{"compound": "La₄Zr₃O₁₂", "space_group": "#1", "system": "Nb substituting for Zr (Nb_Zr), site 1a: 0.72 0.41 0.88", "method": "r2SCAN with HSE06 band edges", "transition level above valence band (+1/0) [eV]": 4.17, "transition level below conduction band (+1/0) [eV]": 1.30, "transition level above valence band (0/-1) [eV]": 4.66, "transition level below conduction band (0/-1) [eV]": 0.81, "transition level above valence band (-1/-2) [eV]": 4.76, "transition level below conduction band (-1/-2) [eV]": 0.71}
{"compound": "Ni2In-type MnNiGe", "method": "r2SCAN + SOC", "orbital moments (spins along c, Mn) [μB]": 0.013, "orbital moments (spins along c, Ge) [μB]": 0.000, "orbital moments (spins along a, Mn) [μB]": 0.010, "orbital moments (spins along a, Ge) [μB]": 0.002}
{"compound": "AgCuHgGeS₄", "space_group": "#82", "method": "r²SCAN", "field gradient Vzz (Hg) [×10²¹ V/m²]": 15.9, "field gradient's asymmetry (Hg)": 0.00, "quadrupole coupling size (Hg) [MHz]": 149, "highest NQR line (Hg) [MHz]": 74.6, "field gradient Vzz (Ge) [×10²¹ V/m²]": -0.34}
{"compound": "Ba₄IrSe", "space_group": "#12", "system": "193Ir Mössbauer spectrum", "method": "r2SCAN+rVV10", "quadrupole splitting (Ir) [mm/s]": 1.91, "field gradient Vzz (Ir) [×10²¹ V/m²]": 12.2, "field gradient's asymmetry (Ir)": 0.31}